LDA predicts that V3BiSb in R-3m, #166 (-0.5% biaxial strain parallel to (0001)) has an electronic DOS in a window of about ±0.2 eV centered on the Fermi energy of 1.037 states/eV per atom.
PBE0@PBE predicts that CsO3Cl in Pnma, #62 has a calculated min. direct gap of 8.029 eV.
TASK predicts that In2GaP3 in I-4m2 has an average electron effective mass of 0.15 m_0.
PBE predicts that a sheet of HfZrSn2S8 (on the lattice of HfZrSn2Se8) has a calculated VBM–CBM gap of 0.39 eV.